According to r2SCAN, a Zn atom (bonded to 4 O; 3.85 Å from the defect) at interstitial H (charge -1; as H on metal; nearest metals Ga at 1.7 Å, Ga at 1.8 Å, Ga at 2.5 Å, In at 2.8 Å and Ga at 3.2 Å) in a-InGaZnO4 cooled at a rate of 270 × 10¹² K/s (remark: such values missed their lab check; a learned potential made the glass; usually not the lowest form at this charge; includes a lasting rearrangement of the glass) has a ⁶⁷Zn quadrupole coupling constant (C_Q) of -32.2 MHz and a ηQ of 0.51.